{"formula": "Cu4Sc2As5", "sg": "I4/mmm", "xc": "r2SCAN", "states at the Fermi level per eV per atom of its element (Sc 3d)": 0.30, "states at the Fermi level per eV per atom of its element (Cu 3d)": 0.19, "states at the Fermi level per eV per atom of its element (As 4s)": 0.022, "states at the Fermi level per eV per atom of its element (As 4p)": 0.39}